DFT results

With HSE06, we obtain for the W_Hf–H_i complex in ZrHfO4 (space group Pc) (total magnetic moment 2 μB for q = -1 and 1 μB for q = -2, metastable configuration at q = -2) (remark: such energies were too low in their lab check) an E_opt (vertical), electron photoionization to the conduction band from charge -2 of 2.12 eV.

Calculations on the decomposition of surface-bound HCHO to surface-bound CH2 and O on Ir(111) with 7.8 coadsorbed Cl atoms per nm² (simulation cell of 1.03 nm² in the surface plane) with harmonic transition-state theory on rev-vdW-DF2 (remark: this method missed its lab check on clean surfaces' barriers; the layer rearranges into a higher form than its reference, and a lower one may exist; the barrier may be too high, as the path starts above the reactants' lowest state; the search may have missed a lower arrangement of the layer; a lower path, on which other bonds change too, may exist) yield a log10 of the reverse rate coefficient in s⁻¹ per surface site at 300 °C, for unit coverages of the reacting species of 1.5.

With r2SCAN on HSE06 geometries, we obtain for the K_Ga defect in beta-Ga2O3 (charge +2, spin 2, on the Ga site with 4 O at a mean 1.84 Å, about C1 symmetry, nucleus: K with 5 O at 2.23 to 3.12 Å, part of the defect, 2.23 Å from the atom with the most spin) (remark: a lower, rearranged state exists; the ground state is unsure) a quadrupole coupling constant C_Q of ³⁹K of 3.24 MHz and an atomic spin population (Voronoi partitioning) of 0.076 electrons.

With HSE06, we obtain for the Si_Hf–H_i complex in HfSiO4 (space group I41/amd) (charge 0, spin 1/2, about C1 symmetry, nucleus: Si with 3 O at 1.68 to 1.74 Å, part of the defect and with the most spin) (remark: this charge is never the stable one) an atomic spin population (Voronoi partitioning) of 0.556 electrons, a net s-electron spin within the atom's projector augmented-wave sphere of 0.216 electrons, a local p-channel spin population (PAW-sphere projection) of 0.165 electrons and a d-orbital spin population in the atom's PAW sphere of 0.008 electrons.

With r²SCAN, we obtain for an In atom (bonded to 6 O; 3.06 Å from the defect) at interstitial H (charge +1; as a hydroxyl; nearest metals Ga at 2.5 Å, In at 2.6 Å, In at 2.9 Å, In at 3.0 Å and In at 3.1 Å) in amorphous In-Ga-O with In:Ga = 3:1 (remark: not checked against measurements; a learned potential made the glass; without the cell's charged background, about 0.2 eV higher per unit of positive charge; with the core hole its sign may differ) an In 1s binding energy shift in the initial-state approximation, relative to the In mean in the pristine film of -0.51 eV and an initial-state In 1s core-level shift (CLS) from the same atom's binding energy in the pristine structure of 0.08 eV.

Calculations on As on Ga's site next to Mg on Ga's site in zinc-blende GaAs (space group F-43m) (charge +1, atom: As with 3 Ga at 2.42 to 2.43 Å and 1 Mg at 2.53 Å, 2.5 Å from the defect) with HSE06 ΔSCF on r2SCAN geometries (remark: such values missed their lab check; one k-point can split like atoms by about 0.3 eV) yield an As 3d core-level shift relative to the perfect crystal of -0.32 eV.

Calculations on the reaction Cu(P(CH3)3)(Cp)* → Cu(P(CH3)3)* + (Cp)* on Al-terminated θ-CuAl2(001) precovered with 21.9 Cu per nm² (simulation cell of 1.83 nm² in the surface plane) with harmonic transition-state theory on optB88-vdW//rev-vdW-DF2 (remark: the same calculation in rev-vdW-DF2 missed its lab check on clean surfaces' barriers; the layer has a lower arrangement that the search missed; the saddle has no imaginary mode on a rigid slab; the layer is metastable; may be too fast, as any rise to the separated fragments isn't counted) yield a log10 of the reaction probability per gas-surface collision at 300 °C of 0.0.

With r2SCAN with half a core hole, we obtain for an O atom (of a hydroxyl; neighbours In at 2.13 Å (which has 4 O), In at 2.39 Å (6 O), In at 2.57 Å (6 O); H at 0.968 Å; 0.97 Å from the defect) at interstitial H (charge +1; as a hydroxyl; nearest metals In at 2.6 Å, In at 2.8 Å, In at 2.8 Å, In at 3.0 Å and Ga at 3.1 Å) in amorphous In-Ga-Zn oxide (In:Ga:Zn = 2:1:1) (remark: such values missed their lab check; a learned potential made the glass) a ΔE_onset (O K-edge XAS, relative to the same atom without the defect) of 2.24 eV and a shift of the intensity-weighted mean energy of the O K-edge absorption vs. the same atom with the defect absent of 1.17 eV.

With B3LYP-D4/C-PCM with no outer waters, we obtain for aqueous [Fe(C2H4NO2)2(H2O)2] (octahedral, quintet, ligand bound by 2 amine N and 2 carboxyl O; ligand, in any protonation state: glycinate) a max. harmonic vib. freq. of 3836 cm-1.

With RPBE//rev-vdW-DF2, we obtain for the reaction Mo(CH2CHCH2)Cp(CO)2* + O* → Mo(cyclo[CCHCHCHCH])(CH2CHCH2)(CO)2* + OH* on Mo(111) an E_a relative to separately adsorbed reactants of 0.67 eV.

With HSE06 on r2SCAN geometries, we obtain for an In atom (bonded to 6 O; 2.89 Å from the defect) at interstitial H (charge -1; as a hydroxyl; nearest metals In at 2.4 Å, In at 2.5 Å, In at 2.5 Å, In at 2.9 Å and Ga at 3.2 Å) in amorphous In-Ga-O with In:Ga = 2:1 (remark: such values missed their lab check, which had only other elements; a learned potential made the glass; it may ionize in a larger cell; metals trap two of the electrons, and in HSE06 such forms are almost never as stable as charge +1; includes a lasting rearrangement of the glass) a ¹¹⁵In quadrupole coupling C_Q (eQV_zz/h) of -326 MHz.

Calculations on cleavage fracture on (111) planes in SrF2 (space group Fm-3m) (CaF2-type, interlayer spacing 1.67 Å at the cut, F termination on both faces) with r²SCAN yield a decohesion stress at 1.05 Å opening without atomic relaxation of 4.10 GPa, a decohesion stress at 1.4 Å opening without atomic relaxation of 2.43 GPa, a decohesion stress at 1.9 Å opening without atomic relaxation of 1.11 GPa, a decohesion stress at 2.6 Å opening without atomic relaxation of 0.35 GPa and a decohesion stress at 3.6 Å opening without atomic relaxation of 0.01 GPa.

Calculations on H interstitial near the amorphous La2O3/amorphous SiO2 interface (on the a-La2O3 side, 5.3 Å from interface 2, bonds: 1 O at charge +1, 3 La at charge -1) with r²SCAN (remark: one site in one model; a metastable level in HSE06; the H stays a proton, with its electrons on the stack's own atoms; not converged with the cell's size; the same calculation in HSE06 missed its lab check) yield a (+1/0) charge transition level above the VBM of amorphous La2O3 of 3.47 eV and a (0/-1) charge transition level above the VBM of amorphous La2O3 of 1.56 eV.

Calculations on an O atom (bonded to 1 H at 0.99 Å, 1 Si at 1.69 Å and 1 Zn at 2.05 Å; bonded to the added H; 0.2 Å into the amorphous InGaZnO4 from the interface) at an O vacancy with added H and F (charge +2; 0.3 Å into the amorphous InGaZnO4 from the interface) in a stack of amorphous InGaZnO4 with an amorphous SiO2 overlayer with PBEsol ΔSCF on HSE06 geometries (remark: atoms' shifts narrowly missed their lab check; one small model of the interface; includes a wider rearrangement of the stack) yield an O 1s binding energy shift relative to the average inside the defect-free amorphous InGaZnO4 of 3.24 eV, an initial-state contribution to the O 1s core-level shift relative to the mean line position inside defect-free amorphous InGaZnO4 of 1.77 eV and a core-hole relaxation contribution to the O 1s chemical shift vs. the defect-free a-InGaZnO4 interior average of 1.47 eV.

Calculations on the etch step (*C)2(*CH)CH + HF(g) → (*C)(*CH)CHF + *CH (HF breaking the C-C back bond) on C(100)-(2×1):H diamond with one H per dimer C (periodic slab with a lateral area of 1.01 nm²) with HSE06-D3(BJ)//r2SCAN+rVV10 (remark: its k-points omit Γ, so the gap may be too wide) yield a calculated E_g of the thin slab before reaction, surface states included of 4.62 eV, a HOMO level of the slab before the etch step (E_vac = 0) of -5.11 eV, an energy of the lowest unoccupied state of the initial slab, referenced to vacuum of -0.49 eV, a calculated gap between the highest occupied and lowest unoccupied levels of the thin slab at the TS, including surface states of 3.51 eV and a calculated thin-slab band gap including surface states with the products adsorbed of 4.59 eV.

With HSE06 (relaxed in HSE06), we obtain for self-trapped holes (a peroxide at charge +2) in amorphous InGaZnO4 (cooled at 3 K/ps) (remark: a learned potential made the glass; not checked against measurements, and a related check on crystals missed) a standard deviation among valence-band-edge sites of the +2/+1 charge-state transition level referenced to the valence band maximum of 0.31 eV.

Calculations on a CuInP2S6-type monolayer of AgInP2Se6 (P↓, relaxed from a polar initial configuration) with PBEsol with spin-orbit coupling (remark: not checked against measurements; it has no polar well) yield a VB edge position at K relative to E_vac on the upper side of -5.251 eV and an E_CBM at Γ w.r.t. the vacuum above the top surface of -4.373 eV.

Calculations on an O atom (bonded to 4 In; 3.06 Å from the defect) at an O vacancy holding one H (charge +1; as H on metal; the missing O was bonded to 4 In; nearest metals In at 2.0 Å, In at 2.1 Å, In at 2.2 Å, In at 2.9 Å and In at 3.5 Å) in amorphous In2O3 with HSE06 on r2SCAN geometries (remark: such values missed their lab check; a learned potential made the glass) yield a ¹⁷O QCC (C_Q) of 1.89 MHz.

With PBEsol, we obtain for BAs (space group F-43m) (in compression along [111], other stresses relaxed) a compressive load per unit instantaneous area at 12% axial shortening of 47.3 GPa, a compressive load per unit instantaneous area at 14% axial shortening of 55.5 GPa, a compressive load per unit instantaneous area at 16% axial shortening of 63.4 GPa, a compressive load per unit instantaneous area at 18% axial shortening of 70.9 GPa, a compressive load per unit instantaneous area at 20% axial shortening of 77.8 GPa and a compressive load per unit instantaneous area at 22% axial shortening of 81.4 GPa.

With PBE0-D3(BJ)/SMD//B3LYP-D4, we obtain for the Ti-O hydrolysis step in acidic wet etching of TiO2 (modeled by the Ti(OH)3-OTi(OH)3 cluster) with aqueous H3O⁺ (1 further explicit water, etchant at 1 mol/L, hydrolysis) (remark: this method missed its lab check; includes the metal's uptake of water; the metal may hold too few waters; with so few waters the separated reactants lie too high, so the etchant seems too reactive; forms with a further bridge, which can be much lower, were left out) a G(reactant complex) − G(separated reactants) at 25 °C of -16.5 kJ mol⁻¹, a relative Gibbs free energy of the Ti–O cleavage TS at 25 °C (separated reactants = 0) of 34.5 kJ mol⁻¹ and a Gibbs free energy of the product complex relative to the separated reactants at 25 °C of 20.6 kJ mol⁻¹.

With RPBE//r2SCAN+rVV10, we obtain for the reaction O-AlMe(OiPr)* + H2O2 → O-Al(OMe)(OiPr)* + H2O (oxidant's insertion; following O-H* + AlMe2(OiPr) → O-AlMe(OiPr)* + CH4; the grafted Al is bonded to one O and one OH of the surface) on α-cristobalite SiO2(101) slab with 4.9 single Si–OH groups per square nanometer of surface (periodic cell with a 1.63 nm² cross section) (remark: not checked against measurements) an adsorption energy E_ads of the reactant (negative = exothermic) of -0.37 eV, an energy of the separated products relative to the separated reactants of -3.41 eV, a reaction energy ΔE at the best site sampled, with reactants and products at infinite separation of -3.51 eV, a reaction energy from isolated reactants to adsorbed products (before desorption) of -3.44 eV and a gaseous product desorption energy of 0.03 eV.

Calculations on migration of the Au interstitial in Ti2CN (space group I41/amd) (alloy with an ordered atomic arrangement) with PBEsol on r2SCAN geometries (remark: not checked against measurements) yield an E_m along [100] of 2.41 eV, an activation energy for migration in three dimensions of 2.50 eV, a solution energy at the highest saddle point, relative to bulk Au of 12.65 eV, a true interstitial energy above the ground-state configuration on a host lattice site of 1.89 eV and a diffusion barrier between interstitial sites, excluding paths that rest on a host atom's site of 0.61 eV.

With HSE06, we obtain for the Se_Te defect in BiSbTe3 (space group P2/m) (ordered alloy, 1e Wyckoff site, mixed Sb2Bi4 coordination shell, average bond length 3.23 Å) a shortest Se–Bi separation, defect charge 0 of 3.10 Å and a distance of the Se atom from the lattice site, charge 0 of 0.01 Å.

Calculations on O interstitial near the amorphous Hf0.5Zr0.5O2/amorphous SiO2 interface (4.0 Å into the amorphous Hf0.5Zr0.5O2 from interface 1, bonded to 3 Hf + 1 O at charge +2, bonded to 1 Hf + 1 Si at charge -2, Fermi level at the VBM of amorphous Hf0.5Zr0.5O2, against O2 molecules) with HISS (remark: one site in one model; the defect moves or rebonds away from this site; not checked against measurements) yield a formation energy (q = 0) of 1.03 eV.

Calculations on the Li_Ga–Mn_Ga complex in GaN (most stable configuration of each charge state) with HSE06 (remark: not checked against measurements) yield a relaxation volume ΔV_rel of the -2 charge state, Fermi energy at the valence band edge of 3.3 Å3, a V_rel (q = -2, E_F = CBM) of -8.9 Å3, a linear strain dependence of the formation energy under in-plane biaxial tension on (001), defect charge -2, Fermi level pinned at the valence band edge of -47 meV/%, a strain derivative of the defect formation energy for uniaxial stress along [100] (tensile strain positive), charge state -2, E_F at the VBM, minimum over defect orientations of -29 meV/% and a maximum strain derivative of the defect formation energy over orientations, uniaxial tension along [100], charge state -2, Fermi level at the VBM of -9 meV/%.

With RPBE//rev-vdW-DF2, we obtain for the elementary step W(CH3)6* → W(CH2)(CH3)5* + H* on the Si termination of tetragonal WSi2(112) at 4.8 nm⁻² I precoverage (simulation cell of 1.24 nm² in the surface plane) (remark: the surface itself rearranges; the layer rearranges into a higher form than its reference, and a lower one may exist; a lower path, on which other bonds change too, may exist; only an estimate, as no saddle converged; the clean surface's value is doubtful) a ΔΔE_TS (covered − clean, each vs. gas phase) of 2.63 eV.

With optB88-vdW//rev-vdW-DF2, we obtain for HF adsorbed on Si-terminated PtSi(011) (axes b < a < c) precovered with 5.7 F per nm² (1.58 nm² cell) (remark: the same calculation in rev-vdW-DF2 missed its lab check on clean surfaces; the surface itself rearranges; the layer rearranges into a lower form than its reference) a surface binding energy of the adsorbate, E_b (negative if bound) of -0.33 eV and a change in adsorption energy relative to the clean surface (positive = weaker binding) of -0.08 eV.

With r²SCAN, we obtain for an In atom (bonded to 6 O at 2.18 to 2.29 Å) in amorphous In-Zn-O with In:Zn = 5:1 (defect-free quenched configuration #4) (remark: such values missed their lab check, which had only other elements; a learned potential made the glass) a ¹¹⁵In quadrupole coupling C_Q (eQV_zz/h) of -104 MHz and a η (EFG) of 0.35.

Calculations on a single N adatom on clean InP(110) with r2SCAN+rVV10 (remark: the adatom is metastable, as it's lower once it enters or rearranges the surface) yield a minimum adatom–P distance in the ground-state adsorption geometry of 1.61 Å, an adatom height at the lowest-energy site, relative to the outermost atom of the clean surface of 0.55 Å, an atoms-in-molecules (AIM) charge at the lowest-energy site of -1.57 e and an abs(μ_spin) on the adatom (Hirshfeld, lowest site) of 0.43 μB.

Calculations on the outward H diffusion step at the Ti5Si3(0001) surface terminated by Si and Ti (H_sub → H_ads without quantum tunneling, 2.1 atoms nm⁻², minimum-energy sites, subsurface site taken within the first 2.15 Å) with r2SCAN+rVV10 + harmonic transition-state theory on rescaled rev-vdW-DF2 geometries and vibrations (remark: not checked against measurements; the slab may have a lower magnetic state) yield a log₁₀[k(200 °C)/s⁻¹] of 12.8, a log₁₀[k(300 °C)/s⁻¹] of 12.8 and a log₁₀[k(400 °C)/s⁻¹] of 12.8.

Calculations on the Zn_Si–C_i complex in Si (total magnetic moment 0 μB for q = 0 and 1 μB for q = -1, metastable configuration at q = 0) with HSE06 (remark: the same atoms are lower as another defect; such barriers missed their lab check, and real ones can be far lower) yield a ΔE_b for electron capture, q = 0 (classical, from potential energy curves along the configuration coordinate) of 1.09 eV, a Marcus-theory energy barrier to electron capture, initial charge 0 of 0.94 eV and an activation barrier for capture of a hole at charge -1, Marcus model of 0.86 eV.

With ωB97M-V/SMD//B3LYP-D4 with no outer waters, we obtain for [Fe(NO3)2(H2O)3]⁰(aq) (pentagonal bipyramidal, quintet, ligand bound by 4 O; ligand, in any protonation state: nitrate) an IAO-derived charge on the iron atom of 1.42 e, a ⟨q_IAO(NO3)⟩ per ligand of -0.85 e, an IAO charge per coordinated H2O (avg.) of 0.09 e, a most positive H atomic charge (IAO) of 0.437 e and a spin population ρ_s(Fe) of 3.78.